Calculated properties

Calculations on Pb7STe6 (space group P-1) with rev-vdW-DF2 yield a computed largest energy gap near the Fermi level of 0.599 eV and a computed energy gap between occupied and unoccupied states of 0.599 eV.

Calculations on the point defect V_S^{×} (5-fold site) in CsLiMgS2 (space group No. 12) (30-atom cell) with DSH (remark: doubtful) yield a computed largest energy gap near the Fermi level of 3.092 eV.

With HSE06, we obtain for a neutral Cr interstitial in KCrC4H4O10 (space group C2/m) (40-atom cell) a computed largest energy gap near the Fermi level of 2.045 eV, a computed energy gap between occupied and unoccupied states of 2.045 eV, a total spin magnetic moment of the cell of 8 Bohr magnetons and a max. atomic spin moment ms of 3.526 Bohr magnetons.

With HSE06, we obtain for the point defect Hg_Cu in stannite Cu2CdSiTe4 (1 in 8) a computed largest energy gap near the Fermi level of 1.020 eV and a computed energy gap between occupied and unoccupied states of 0.000 eV.